First-principles data

Formula, Space group, Method, Spectral width of the indefinite-permittivity range [eV], Average imaginary part of the interband relative permittivity (800–2500 nm)
LiCoGa5, P4/mmm, DFT-r2SCAN, 0.00, 37
Ti3NbIr, P-1, DFT-r2SCAN, 0.00, 52
Ti5Rh4Zn, "P4/mmm, no. 123", DFT-r2SCAN, 0.00, 33
Y5Pd4Zn, "P4/mmm, no. 123", DFT-r2SCAN, 0.00, 20
MgPdZnGa2, "P2_1/m, no. 11", DFT-r2SCAN, 0.00, 32
YNi2Cu4, "I4/mmm, no. 139", DFT-r2SCAN, 0.00, 53
ScCo2Ga3, "P6/mmm, no. 191", DFT-r2SCAN, 0.00, 35
Co2PdPt, "Cmmm, no. 65", DFT-r2SCAN, 0.00, 39
Ti2CSb, "R-3m, no. 166", DFT-r2SCAN, 0.00, 29
BiSc8S4, I4/m, DFT-r2SCAN, 0.00, 36
YCu2GaAl, "Imm2, no. 44", DFT-r2SCAN, 0.00, 29
ScMgB, P-3m1, DFT-r2SCAN, 0.00, 43
Y3Ir7Ga2, "R-3m, no. 166", DFT-r2SCAN, 0.00, 53
ScZr2Ni, "Cmcm, no. 63", DFT-r2SCAN, 0.00, 47
LaMg2In2, "P4/nmm, no. 129", DFT-r2SCAN, 0.00, 34
BaTl2, "P6_3/mmc, no. 194", DFT-r2SCAN, 0.00, 34
Tb2Pd2In, "P4/mbm, no. 127", DFT-r2SCAN, 0.00, 42
MgAu2Al3, "Pmc2_1, no. 26", DFT-r2SCAN, 0.00, 50
Ba2Au3In4Ge, "P-4m2, no. 115", DFT-r2SCAN, 0.00, 45
La2Rh3CuSn4, P-4m2, DFT-r2SCAN, 0.00, 31
Hf2V2C3, "C2/m, no. 12", DFT-r2SCAN, 0.00, 31
Mg3RhIr2Ga3, P-62m, DFT-r2SCAN, 0.00, 28
PtAsSe4, "C2/m, no. 12", r2SCAN+rVV10, 0.15, 11
BaIn, I4/mmm, DFT-r2SCAN, 0.00, 25